r2SCAN+rVV10//rev-vdW-DF2 run on SiOC(CH3)(CHC(CH3)(O))/Ru(10-15) (remark: the same calculation in rev-vdW-DF2 missed its lab check) finished: E_f (vs. CH4(g), H2O(g), SiH4(g), H2(g)) = 1.06 eV